Simulation summary

ordered Ga0.5AlIn0.5O3 (space group R3)
functional: SevenNet-l3i5 (machine-learned potential)
shear modulus (Hill average): 91.90 GPa
Young's modulus (Hill average): 238.5 GPa
elastic constant C11: 356.1 GPa
elastic constant C12: 162.0 GPa
elastic constant C13: 106.8 GPa
elastic constant C33: 315.2 GPa

Co3ZnSi5 (space group P3m1)
functional: WC
density of states within about 0.2 eV of the Fermi level: 0.487 states/eV per atom

Cu4TiS4 (space group I-42m)
functional: MACE-MPA-0 (machine-learned potential)
formation energy: -0.61 eV per atom

silver subfluoride (Ag2F) (space group P-3m1), point defect Ag(i)⁰, supercell size: 27 atoms
functional: PBEsol
largest shift of a host atom: 1.545 Å

indium(III) antimonide (InSb) (space group I-4m2), point defect Pb(In), biaxial ε∥ = +1.5% on (001), 6.25% Pb
functional: PBEsol
lattice constant a: 4.662 Å
lattice constant c: 6.499 Å
mean distance from the doped site to its 4 nearest neighbours: 2.962 Å
change in volume per atom: 0.901 %

Cs6ZnSe4 (space group P63mc)
functional: PET-OMat-S (machine-learned potential)
bulk modulus: 15 GPa

ordered ScGa0.5Al0.5O3 (space group R3), point defect V(O)⁰ (site 2 of 2), supercell size: 40 atoms
functional: r²SCAN
theoretical widest gap near the Fermi level: 3.036 eV
theoretical gap between filled and empty levels: 3.036 eV

K2AgP (space group Cmcm)
functional: rSCAN
remark: doubtful: it includes the strain energy of another functional's geometry
formation energy: -0.42 eV per atom

anatase HfO2 (space group I41/amd), (001) surface, 13.1 Å film
functional: PBE
ionization potential: 5.88 eV

ReAg2Cl6 (space group R-3), point defect V(Re)⁰, supercell size: 36 atoms
functional: r2SCAN+rVV10
net spin moment of the cell: 5 μB
largest spin moment on one atom: 1.834 μB

CoNiB2 (space group Amm2)
functional: PET-OMat-S (machine-learned potential)
volume: 7.9 Å³ per atom

Ga2AlP3(11-20) (space group P3m1), film 5.8 angstroms in thickness
functional: HSE06@PBE
theoretical smallest direct gap: 1.314 eV

TiGeSi, slab model of the (001) surface, ~9 Å thick, indexed on the ordered crystal's axes, outermost Ge replaced by C
functional: vdW-DF-cx
density of states within about 0.2 eV of the Fermi level: 0.437 states/eV per atom

ordered CdS0.6Se0.2Te0.2(11-20) (space group R3m), film 8.5 angstroms in thickness
functional: PBEsol
mean distance to the nearest neighbour: 2.524 Å
distance between the film's outermost nuclei: 7.652 Å
shortest distance between two atoms: 2.455 Å

SnGe2 (space group Cm)
functional: PBEsol
mean distance from Ge to its 4 nearest neighbours: 2.559 Å

AlB2-type TiB2 (space group P6/mmm), (11-20) surface, 7.5 Å film
functional: r²SCAN
surface energy: 4.16 J/m²

Ti3CN2(10-10) (space group P-3m1), film 7.9 angstroms in thickness
functional: PBE
work function: 3.89 eV

C49-titanium disilicide(001), film 8.8 angstroms in thickness
functional: optB88-vdW
density of states within about 0.2 eV of the Fermi level: 0.336 states/eV per atom

zinc silicon nitride (ZnSiN2) (space group R3m)
functional: PBE
bulk modulus: 170 GPa

Mg2CdZn3O6 (space group P3m1), point defect F(O) (site 3 of 6), 1/18 substitution
functional: PBE
lattice constant a: 3.358 Å
lattice constant c: 16.21 Å
mean distance from the doped site to its 4 nearest neighbours: 2.227 Å
change in volume per atom: 1.444 %

Mg2ZnO3 (space group P-3m1)
functional: PBE
lattice constant a: 3.029 Å
lattice constant c: 7.393 Å

Mn3Ir (space group P63/mmc), (10-10) surface, 4.5 Å film
functional: PBE
remark: doubtful
surface energy: 2.78 J/m²

Ta2NbAl9 (space group C2/m)
functional: WC
remark: doubtful: it includes the strain energy of another functional's geometry
formation energy: -0.35 eV per atom

Bi3SbTe6 (space group Pm), atomically thin sheet, 2 layers thick
functional: PET-MAD-S 1.6+D3(BJ) (machine-learned potential)
cleavage energy: 0.32 J/m²